| formula | space group | case | functional | remark | energy of formation [eV per atom] | measured |
|---|---|---|---|---|---|---|
| orthorhombic TiMo | Cmmm | - | r2SCAN | - | -0.07 | - |
| trigonal HfSSe | P3m1 | - | MACE-MPA-0 (machine-learned potential) | doubtful: it includes the strain energy of another functional's geometry | -1.46 | - |
| Bi3AlO6 | Imm2 | - | PBEsol | - | -1.60 | - |
| rhombohedral ordered InSe$_{0.5}$S$_{0.5}$ | R3m | - | PBE+D3(BJ) | - | -0.54 | - |
| Cd5HgTe6 | P3m1 | - | PET-OMat-S (machine-learned potential) | - | -0.41 | - |
| hexagonal silicon diselenide (SiSe$_2$) | P6$_2$22 | - | SevenNet-l3i5 (machine-learned potential) | - | -0.19 | SiSe2 (phase not stated): formation enthalpy = -177.6 kJ/mol (single crystal, 298.15 K, fluorine combustion calorimetry) |
| orthorhombic AlB$_2$N$_3$ | Fmm2 | - | LDA | - | -1.21 | - |
| tetragonal ordered Sn$_{0.5}$Si$_{0.5}$O$_2$ | I4$_1$md | - | PBEsol | - | -2.13 | - |
| cubic NiTi$_2$ | Fm$\bar{3}$m | - | PBEsol | - | 0.06 | NiTi2 (cubic, Fd-3m): formation enthalpy = -80.8 kJ/mol (298 K) |
| Sn2CO6 | C222 | - | PBEsol | - | -1.13 | - |
| elpasolite cesium lithium lanthanum bromide | Fm$\bar{3}$m | - | r2SCAN | - | -2.23 | - |
| GaAlN2 | P3m1 | P3m1 order with 33% unlike pairs | PET-OMat-S (machine-learned potential) | - | -0.99 | - |
| monoclinic ordered In$_{0.2}$Ga$_{0.8}$Sb | Cm | - | LDA | - | -0.11 | - |
| hexagonal Eu$_4$Au$_9$Hg$_{13}$ | P$\bar{6}$m2 | - | PBE+U | - | -0.30 | - |
| Sr2ZrSnO6 | P4mm | - | revTPSS | doubtful: it includes the strain energy of another functional's geometry | -2.82 | - |
| tetragonal Au$_2$ZnSnS$_4$ | I$\bar{4}$ | - | SevenNet-0 (machine-learned potential) | - | -0.25 | - |
| rhombohedral Ti$_2$Si$_3$C$_3$Sn$_2$ | R3m | - | PET-OMat-S (machine-learned potential) | - | 0.29 | - |
| orthorhombic Ru$_2$IrNi | Pmm2 | - | PBEsol | - | 0.06 | - |
| orthorhombic Nb$_4$CN$_3$ | Cmmm | - | PBEsol | - | -1.08 | - |
| cubic Sc$_4$CN$_3$ | Pm$\bar{3}$m | - | PBE | - | -1.47 | - |
| CuCo3 | R-3m | - | SevenNet-0 (machine-learned potential) | - | 0.07 | - |
| trigonal AuCu$_7$In$_4$ | P$\bar{3}$m1 | - | AM05 | - | 0.03 | - |
| monoclinic ordered Hf$_{0.125}$Zr$_{0.5}$Ti$_{0.375}$Si | Pm | - | WC | doubtful: it includes the strain energy of another functional's geometry | -0.92 | - |
| rhombohedral Sc$_2$Y$_2$AlN$_5$ | R3m | - | PBEsol | - | -1.74 | - |
| Fe2CoPd2 | I4mm | - | PBEsol | doubtful | 0.00 | - |
| rhombohedral IrPb | R$\bar{3}$m | - | r2SCAN | - | 0.58 | - |
| trigonal ordered Cd$_{0.5}$Zn$_{0.5}$S | P3m1 | - | r2SCAN | - | -0.85 | - |
| beta-lithium aluminide | - | - | PET-OMat-S (machine-learned potential) | - | -0.19 | formation enthalpy = -13 kcal/mol, or -0.282 eV/atom (298 K) |
| SrAlGe | P-6m2 | - | LDA | - | -0.54 | - |
| ordered W$_{0.5}$Mo$_{0.5}$Se$_2$ | - | two-dimensional crystal | r2SCAN | doubtful: it includes the strain energy of another functional's geometry | -0.67 | - |
| trigonal strontium digermanide | - | - | WC | - | -0.62 | - |
| monoclinic ScYN$_2$ | C2 | - | PET-OMAD-S (machine-learned potential) | - | -1.93 | - |